Within PBEsol with a finer k-mesh on r2SCAN+rVV10 geometries, a ferroelectric Pca2_1 HfO2(111) film sandwiched between Ru(0001) electrodes under short-circuit conditions (6 cation planes thick, hcp Ru strained to fit the film, abrupt single-domain model, polarization counted from cubic fluorite, with 1/2 H added for each outermost cation at its top interface, polarized away from the top interface) (remark: the same calculation in HSE06 missed its lab check) is found to have an electron barrier (interface that the polarization points away from) of 1.94 eV, an electron barrier (interface that the polarization points toward) of 2.02 eV, a hole barrier (interface that the polarization points away from) of 2.42 eV and a hole barrier (interface that the polarization points toward) of 2.34 eV.
A Ga atom (neighbours O at 1.83, 1.85, 1.89 and 1.91 Å; nearest metal Ga at 3.04 Å; 3.76 Å from the defect) at an O vacancy (charge +2; the missing O was bonded to 1 In and 2 Ga; nearest metals In at 2.1 Å, Ga at 2.2 Å, Ga at 2.4 Å, Ga at 3.0 Å and Ga at 3.7 Å) in amorphous In-Ga-O with In:Ga = 1:2 was studied in HSE06 on r2SCAN geometries (remark: such values missed their lab check; a learned potential made the glass; includes a lasting rearrangement of the glass), where its quadrupole coupling C_Q of ⁷¹Ga equals 25.2 MHz and its field-gradient asymmetry η equals 0.34.
Within PBEsol ΔSCF on r2SCAN+rVV10 geometries, a surface Ta atom (bonded to 10 Ta, and to 2 C and Mo of the adsorbate; 0.1 Å above the adsorbate-free surface's top heavy atom) beside the adsorbed product of the step Mo(CO)6 → Mo(CO)5* + CO* on pristine Ta(110) (coverage 0.81 × 10¹⁴ cm⁻²) (remark: its lab check passed, but had no case like this; the product may have lower forms) is found to have a core-level Ta 4f7/2 binding energy (from the Fermi level, calibrated to one measured line) of 22.27 eV and a core-level Ta 4f7/2 binding-energy shift (relative to the substrate's own line) of 0.70 eV.
The Ge_Si-V_Si complex in 4H-silicon carbide (#186) (both defects at cubic (k) sites of the Si sublattice, net magnetic moment 2 μB when the charge is -2 and 1 μB when it is -3) was studied in HSE (remark: the spin is unsure; the pair isn't bound at some charges; the carrier changes its orbital on the way; from an extrapolated curve; such barriers missed their lab check, and real ones can be far lower), where its classical capture barrier from the configuration-coordinate curves (electron capture at charge -2) equals 0.01 eV.
a single Cl atom inserted into amorphous TiSi (averaged over cells) was studied in r2SCAN on a learned potential's geometries (remark: a learned potential made the glass; too high, as those sites weren't relaxed in DFT), where its median energy of its other sites above the most stable equals 2.47 eV.
Within transition-state theory on rev-vdW-DF2//r2SCAN+rVV10, the etch step (*Ge)SiH2(OH) + H2O(g) → *GeH + SiH2(OH)2(g) (H2O breaking the last Si-Ge back bond) on Ge(111), with one H on each top Ge atom (1.25 nm² cell) (remark: r2SCAN+rVV10 missed its lab check on barriers) is found to have a log10 of the rate of crossing the barrier in s⁻¹ (from the gas at 1 Torr, per free site, 25 °C) of -11.1, a log10 of the rate of crossing the barrier in s⁻¹ (from the gas at 1 Torr, per free site, 250 °C) of -5.4, a log10 of the rate of crossing the barrier in s⁻¹ (from the gas at 1 Torr, per free site, 600 °C) of -2.3, a log10 of the rate constant of crossing the barrier in s⁻¹ (from the adsorbed state, 25 °C) of -7.1, a log10 of the rate constant of crossing the barrier in s⁻¹ (from the adsorbed state, 250 °C) of 0.7 and a log10 of the rate constant of crossing the barrier in s⁻¹ (from the adsorbed state, 600 °C) of 4.9.
Within r²SCAN, the V_Ir–P complex in tetragonal IrO2 (iridium oxide) (#136) (nearest neighbors of P: 6 O) (remark: rough, from a coarse k-mesh) is found to have a relaxation volume of -9.8 Å³.
Within HSE06 on r2SCAN geometries, an O atom (bonded to 3 In and 1 Ga at 1.86 to 2.54 Å) in In-Ga-Zn oxide (amorphous, 3:1:1 metal atomic ratio) (pristine structure from quench run 8) (remark: such values missed their lab check; a learned potential made the glass) is found to have a quadrupole coupling C_Q of ¹⁷O of 3.96 MHz.
An O atom (neighbours Zn at 1.87 Å (which has 3 O), Zn at 2.06 Å (4 O), In at 2.23 Å (5 O), In at 2.30 Å (5 O); 3.11 Å from the defect) at an O vacancy (charge +2; the missing O was bonded to 2 In and 2 Zn; nearest metals Zn at 2.3 Å, In at 2.3 Å, In at 2.4 Å, Zn at 2.9 Å and Zn at 3.2 Å) in In-Ga-Zn oxide (amorphous, 1:1:2 metal atomic ratio) (broadening width 1 eV, energies corrected to reproduce the experimental peak in ZnO) was studied in r2SCAN with a full core hole (remark: such values missed their lab check; a learned potential made the glass; includes a lasting rearrangement of the glass), where its onset of the O K-edge absorption (where the cross-section reaches 0.25 Mb) equals 531.82 eV, its centroid of the O K-edge absorption (over 528 to 548 eV) equals 538.14 eV, its peak energy of the O K-edge absorption (1st of 4 peaks) equals 533.6 eV, its peak energy of the O K-edge absorption (2nd of 4 peaks) equals 536.3 eV, its peak energy of the O K-edge absorption (3rd of 4 peaks) equals 539.0 eV and its peak energy of the O K-edge absorption (4th of 4 peaks) equals 543.6 eV.
A Zn atom (bonded to 5 O at 1.95 to 2.42 Å) in In-Ga-Zn oxide (amorphous, 2:3:1 metal atomic ratio) (pristine structure from quench run 7) was studied in HSE06 on r2SCAN geometries (remark: such values missed their lab check; a learned potential made the glass), where its quadrupole coupling C_Q of ⁶⁷Zn equals -21.6 MHz.
2H-MoS2 (P63/mmc) with F on 6.25% of the S sites (2.3×10²¹ cm⁻³) (bulk layered crystal, periodic array of neutral dopants, at the undoped r2SCAN+rVV10 lattice, site symmetry m, no spin-orbit coupling) was studied in TASK on r2SCAN+rVV10 geometries (remark: not checked against measurements; another form is close in energy, and other methods may prefer it), where its share of the conduction band edge on F equals 1.7 % and its spin splitting of the conduction band edge (minority minus majority) equals 0.003 eV.
Within HSE, Pca2₁ Hf0.5Zr0.5O2 with Mg on 3.12% and Ta on 6.25% of the cation sites (0 GPa, Zr15Hf14Ta2MgO64 quasirandom supercell, single configuration, single domain, 1-axis on the long axis, 3-axis on the polarization vector as defined from cubic fluorite) (remark: not checked against measurements) is found to have a piezoelectric constant d33 of -1.7 pm/V, a piezoelectric constant d31 of -5.1 pm/V, a piezoelectric constant d32 of -1.9 pm/V, a piezoelectric constant d15 of -4.2 pm/V, a piezoelectric constant d24 of 6.5 pm/V and a piezoelectric constant d33,f of a clamped film (along c) of -3.48 pm/V.
Within r²SCAN, a Ga atom (bonded to 5 O; 3.16 Å from the defect) at an O vacancy holding one H (charge +1; as H on metal; the missing O was bonded to 3 Ga; nearest metals Ga at 1.5 Å, Ga at 1.9 Å, Ga at 3.4 Å, Ga at 3.6 Å and Ga at 3.6 Å) in amorphous In-Ga oxide (In:Ga = 1:5) (remark: such values missed their lab check; a learned potential made the glass; includes a lasting rearrangement of the glass; the sign means little, as η is near 1) is found to have a quadrupole coupling C_Q of ⁷¹Ga of -15.1 MHz and a field-gradient asymmetry η of 0.97.
cubic BN (F-43m) doped with Si on 3.12% of the B sites (2.7×10²¹ cm⁻³) (regularly spaced neutral dopants, constrained to the pristine r2SCAN cell, no SO coupling) was studied in TASK on r2SCAN geometries (remark: not checked against measurements), where its number of free electrons per dopant equals 1.
Within rev-vdW-DF2, the transition state for diffusion of S into the Al-terminated γ-TiAl(110) surface (indices of the four-atom cell, 1.5 S atoms/nm², between its most stable site up to 2.15 Å deep and that 2.15 to 5 Å deep) is found to have a vibrational frequency of S in the fixed host (lower of two modes across the path) of 230 cm⁻¹ and a vibrational frequency of S in the fixed host (higher of two modes across the path) of 519 cm⁻¹.
The S_O-O_i complex in α-quartz silica (#154) (charge -1, spin 1/2, about C1 symmetry, nucleus: Si with 4 O at 1.64 to 1.77 Å and 1 S at 2.09 Å, 2.09 Å from the atom with the most spin) was studied in r2SCAN on HSE06 geometries (remark: this charge is never the stable one), where its net spin on the atom (in its Voronoi cell) equals -0.007 electrons.
The N_O-V_Al complex in theta-alumina (#12) (charge 0, spin 1, on the Al site with 4 O at a mean 1.77 Å and the O site with 3 Al at a mean 1.83 Å, about Cs symmetry) was studied in DD-PBE0 on HSE06 geometries (remark: such values missed their lab check; not corrected for spin contamination), where its zero-field splitting D (spin-spin part only) equals 43647 MHz and its size of the zero-field splitting E (spin-spin part only) equals 282 MHz.
Within PBEsol on HSE06 geometries, Cr on C's site in C (Fd-3m) (charge -1, spin 1/2, about D2d symmetry, nucleus: C with 4 C at 1.52 to 1.54 Å, 5.05 Å from the atom with the most spin, mean of 4 alike) is found to have an isotropic ¹³C hyperfine coupling a of 2.18 MHz, an axial ¹³C hyperfine coupling b (A∥ = a + 2b) of 0.14 MHz and a net spin on the atom (in its Voronoi cell) of 0.001 electrons.
Within HSE, Cr_Ti in tetragonal strontium titanate (charge +1, spin 1/2, about C1 symmetry, nucleus: Ti with 6 O at 1.83 to 2.09 Å, 3.94 Å from the atom with the most spin) (remark: some of the distortion may be the host's own) is found to have a net spin on the atom (in its Voronoi cell) of 0.001 electrons and a net d spin on the atom (in its PAW sphere) of 0.001 electrons.
the reaction Ru(CH3CH(CH2)CH3)Cl3* → Ru(CH3C(CH2)CH3)Cl3* + H* on Al/Ru-terminated RuAl(110) was studied in RPBE//rev-vdW-DF2 (remark: this method puts whole depositions too far uphill), where its reaction energy (each species adsorbed separately) equals 0.12 eV.
an N dangling bond back-bonded to two Si with H added, near the interface of Si3N4 with the polar faces of Al0.25Ga0.75N (interface 2, Al0.25Ga0.75N (000-1) (N face)/amorphous Si3N4, d = 2.6 Å into the Si3N4) was studied in HISS (remark: one site in one model; a lower structure may be missing; not checked against measurements), where its passivation reaction energy (negative if exothermic) exchanging atoms with H2 molecules (Fermi level at mid-gap of Al0.25Ga0.75N) equals -1.84 eV.
Ge-F bond cleavage in Ge(OH)3-F by HF in the presence of H3O⁺ in water (explicit solvation by 3 extra waters, 1 molar etchant in preassociated form, associative channel) was studied in ωB97M-V/SMD//B3LYP-D4 (remark: this method missed its lab check; the change with temperature is unreliable), where its Gibbs energy barrier at 80 °C (largest rise from the reactants or any minimum reached first, even off the path) equals 43.9 kJ/mol and its log10 of the Eyring rate per bond in s⁻¹ (80 °C, 1 mol/L of preassociated etchant) equals 6.4.
Within HISS, V_La in rhombohedral lanthanum aluminate (#167) (total magnetic moment 5 μB for q = +2 and 4 μB for q = +1) (remark: a real capture probably passes through an excited state; the carrier changes its orbital on the way; such barriers missed their lab check, and real ones can be far lower) is found to have a classical capture barrier from the configuration-coordinate curves (hole capture at charge +1) of 0.09 eV.
A Mo atom (in F6Mo; bonded to 6 F, and to O of the surface) of reacted MoF6 (split into F5MoO (with O from the slab, on Ga) and F (on Ga)) on hydroxylated β-Ga2O3(010) (5.8 terminal OH/nm², 5.8 bridging OH/nm²) (coverage 0.73 × 10¹⁴ cm⁻²) was studied in r2SCAN+rVV10 (remark: other products may be lower), where its shortest bond length Mo-F equals 1.85 Å, its longest bond length Mo-F equals 2.40 Å, its bond length Mo-O (to the surface) equals 1.70 Å and its height above the adsorbate-free surface's top heavy atom equals 1.9 Å.
A Zn atom (bonded to 3 O; to 4 O without the defect; 2.57 Å from the defect) at an O vacancy holding two H (charge +2; as one H on metal and a hydroxyl; the missing O was bonded to 2 In and 2 Zn; nearest metals In at 2.1 Å, In at 2.2 Å, Zn at 2.6 Å, Zn at 3.1 Å and Zn at 3.2 Å) in In-Ga-Zn oxide (amorphous, 2:1:3 metal atomic ratio) was studied in LAK on r2SCAN geometries (remark: such values missed their lab check; a learned potential made the glass), where its quadrupole coupling C_Q of ⁶⁷Zn equals 44.8 MHz.
Within GGA-PBEsol, hexagonal Co (cobalt) (#194) (shear plane (10-10), shear direction [-12-10], remaining stresses zero) is found to have a stiffness of the softest long-wavelength acoustic wave (at 10.5% shear strain) of 32.3 GPa.
Within r2SCAN+rVV10//rev-vdW-DF2, SiHCl3 adsorbed on the silicon-terminated (112) face of tetragonal WSi2 already covered with 8.0 chlorine atoms per square nanometer (A = 1.24 nm²) (remark: the same calculation in rev-vdW-DF2 missed its lab check on clean surfaces; the surface itself rearranges; the layer rearranges into a lower form than its reference; may include a further rebuilding of the surface) is found to have an adsorption energy (negative if bound) of -0.42 eV and a change in adsorption energy from the clean surface (positive if weaker) of -0.01 eV.
Within r2SCAN on r2SCAN+rVV10 geometries, a surface Zn atom (bonded to 3 O, and to N of the adsorbate; 0.1 Å above the adsorbate-free surface's top heavy atom) beside the adsorbed product of the step SiH3* → SiH2* + H* (earlier: SiH3(NiPr2) dissociates at its bond to NiPr2) on bare wurtzite ZnO(10-10) (coverage 0.75 per nm²) (remark: the product may have lower forms) is found to have a Bader charge of Zn (ground state) of 1.24 e and a Bader charge of Zn (with the core hole, counting its charge) of 1.79 e.
Ru_i in cubic ordered ZnSe0.25S0.75 (#215) (atomically ordered alloy) was studied in r2SCAN with HSE06 band edges (remark: a lower state may be missing), where its highest stable charge equals 2 e and its lowest stable charge equals -1 e.
Within GGA-PBEsol, randomly distributed Re_Mo substitutional defects in cubic Mo (molybdenum) (#229) (defect-to-lattice-site ratio 6.0:100) is found to have a density of states at the Fermi level of 0.65 states/(eV atom).
Ga on As's site next to S on As's site in zinc-blende GaAs (F-43m) (charge 0, spin 1/2, about C1 symmetry, nucleus: Ga with 3 As at 2.44 to 2.48 Å and 1 Ga at 2.52 Å, 2.52 Å from the atom with the most spin) was studied in r2SCAN on HSE06 geometries (remark: sensitive to the k-mesh), where its net spin on the atom (in its Voronoi cell) equals 0.190 electrons.
a free-standing (110) film of 6 cation layers cut from rutile (P42/mnm) TiO2 (2×1 cell, bare, doped with 1 Mg for Ti and 1 O vacancy per 38 Å² cell, dopants in the second cation layer) was studied in LDA on r2SCAN+rVV10 geometries (remark: not checked against measurements), where its solution energy (taking up rock-salt MgO and giving off rutile TiO2) equals 1.654 eV per Mg and its change on doping in the vacuum-level step (face near the dopants minus far face) equals -0.64 eV.